Σ5 (210)[001] symmetric tilt grain boundary in fcc Ir, tension normal to the boundary at 0 K, lateral lattice fixed, 30-site bicrystal, minimum width 3.9 Å, boundary spacing 13 Å, 450 eV cutoff; r2SCAN meta-GGA (remark: not checked against measurements; a rearranged structure's, as it gave way in part first, so it may depend much on the loading steps; usually a few % past an instability); theoretical tensile strength (peak normal stress) 31.0 GPa
Ni_Mo point defect in suspended monolayer 2H-MoSe₂; HSE06 hybrid DFT (remark: the defect holds the carrier little better than the perfect sheet does; such values missed their lab check); (−1/−2) charge transition level above the VBM 2.07 eV; (−1/−2) charge transition level below the CBM -0.09 eV; vacuum-aligned ε(-1/-2) -3.65 eV
Ga-doped layered hexagonal Al₀.₇₅Sc₀.₂₅N (16.7% of cation sites, layers held flat), fully relaxed Al₂₈Sc₁₂Ga₈N₄₈ supercell, one special quasi-random structure; GGA-PBEsol (remark: not checked against measurements); relative energy with respect to the wurtzite phase 130.7 meV per formula unit
dissociation of adsorbed cyclo[CH₂CHCHCHCHCH] into adsorbed C₆H₆ and H on the Ru(0001) surface; RPBE//rev-vdW-DF2; activation energy from the adsorbed reactant 0.55 eV
polar orthorhombic (Pca21) Hf0.5Zr0.5O2 with Al on 6.25% of the cation sites and compensating vacancies on 1.56% of the O sites, stress-free, one quasi-random Hf15Zr15Al2O63 cell; r²SCAN+rVV10 (remark: not checked against measurements); a 5.240 angstrom; lattice parameter b 5.019 angstrom; lattice parameter c 5.052 angstrom
surface reaction cyclo[CH₂CH₂CHCHCH](ads) → CpH(ads) + H(ads) on RuAl(100) with Al termination; RPBE//rev-vdW-DF2; activation energy from the adsorbed reactant 1.30 eV
a free-standing (111) film of 5 cation layers cut from monoclinic (P21/c) HfO2, with 2 × (O replaced by NH) on each face per 49 Å² cell; LDA on r²SCAN+rVV10 geometries (remark: not checked against measurements; sensitive to the arrangement of H); magnitude of the vacuum-level step across the film 0.00 eV
bare TiN(100), reaction [C6H6N]* + SiH2I2 → I* + [C6H6N]SiH2I* at a full inhibitor layer of aniline (bound by aniline → C6H6N* + ½ H2; 4.5 per nm²), less one molecule per cell,, 1.78 nm² cell; optB88-vdW//r²SCAN+rVV10 (remark: not checked against measurements; a product has no bond to the surface, and might desorb; other bonds change too); reaction energy with the products still adsorbed, referenced to the separated reactants -0.58 eV
GaAs(110), with one OH on each top Ga and one H on each top As, etch step *Ga + *OH + HBr(g) → *Ga-Br + H2O(g) (HBr turning OH into H2O), lateral cell area of 1.35 nm²; transition-state theory on rev-vdW-DF2//r²SCAN+rVV10 (remark: not checked against measurements; a higher saddle may lie on the way; the saddle covers only a later part of the step; the surface is metastable, as it has a lower form); log10 of the rate constant for crossing the barrier from the initial state, in s⁻¹, at 25 °C 10.2; log10 of the rate constant for crossing the barrier from the initial state, in s⁻¹, at 250 °C 11.0; log10 of the rate constant for crossing the barrier from the initial state, in s⁻¹, at 600 °C 11.5
GeCl4 adsorbed on bare cubic TaN(100), distorted, coverage 0.65 per nm², reacted: split into GeCl2 (on Ta) and 2 × Cl (on Ta), 2 Ge-Cl bonds opened; rev-vdW-DF2 (remark: the same calculation in r2SCAN+rVV10 missed its lab check; the thin slab distorts; the surface is metastable, as it has a lower form; other products may be lower); E_ads for reactive adsorption from the gas phase (negative if exothermic) -6.28 eV
Si–H bond oxidation in Si(OH)₂F-H by aqueous HO₂⁻, with 3 extra water molecules treated explicitly, 1 mol L⁻¹ etchant, oxidation via a multistep mechanism; r²SCAN-D4/SMD//B3LYP-D4 (remark: this method missed its lab check); Gibbs free energy barrier at 25 °C (largest rise from the reactants or any preceding minimum) 31.8 kJ mol⁻¹; log10 of the pseudo-first-order Eyring rate constant per bond in s⁻¹ at 25 °C and 1 mol/L etchant 7.2
AlN (P6₃mc), B4 structure, fully relaxed (pure) shear in the (101̄0)[1̄21̄0] system; r2SCAN meta-GGA; interatomic distance of the most elongated Al-N neighbor pair at 0% applied shear strain 1.887 angstrom; interatomic distance of the most elongated Al-N neighbor pair at 1.4% applied shear strain 1.890 angstrom; interatomic distance of the most elongated Al-N neighbor pair at 3.5% applied shear strain 1.894 angstrom; interatomic distance of the most elongated Al-N neighbor pair at 7% applied shear strain 1.902 angstrom; interatomic distance of the most elongated Al-N neighbor pair at 10.5% applied shear strain 1.908 angstrom; interatomic distance of the most elongated Al-N neighbor pair at 14% applied shear strain 1.915 angstrom
breakdown of CH₃OH already adsorbed on Al/Rh-terminated RhAl(110) into CH₃* and OH*; r²SCAN+rVV10//rev-vdW-DF2 (remark: the same calculation in rev-vdW-DF2 missed its lab check); activation energy from the adsorbed reactant 1.48 eV; transition-state energy relative to the gas-phase reactant 0.70 eV
ZnO, Ag interstitial, optimal growth conditions for doping, Ag at 0 eV on a chemical-potential scale where the pure element is 0; r²SCAN with HSE06 band edges + a hydrogenic model with r²SCAN's band mass (remark: a lower state may be missing; not checked against measurements); formation energy (charge 0, Fermi level at VBM) 4.21 eV
bare Co(0001) slab, Si atom (in Cl2Si; bonded to 2 Cl, and to 3 Co of the surface) of reacted SiHCl3 (split into Cl2Si (on Co), H (on Co) and Cl (on Co)), coverage = 1.19/nm2; PBEsol ΔSCF on r²SCAN+rVV10 geometries (remark: not checked against measurements; other products may be lower); vacuum-referenced Si 2p3/2 BE shift (WF of the adsorbate-free surface added) from Si coordinated to H and 3 Cl in SiHCl₃ vapor -3.84 eV
the aqueous cleavage of the Si-C bond of Si(CH2SiH3)2(OH)-CH2SiH3 (a cluster model of SiC or SiCO) by acid hydrolysis with H3O⁺, 3 further explicit waters, etchant at 1 mol/L, dissociative path; PBE0-D3(BJ)/SMD//B3LYP-D4 (remark: this method missed its lab check; the change with temperature is unreliable; probably too high, as the hydronium must stay beside the bond); log10 of the pseudo-first-order Eyring rate constant per bond in s⁻¹ at 80 °C and 1 mol/L etchant -10.8; log10 of the pseudo-first-order Eyring rate constant per bond in s⁻¹ at 160 °C and 1 mol/L etchant -8.2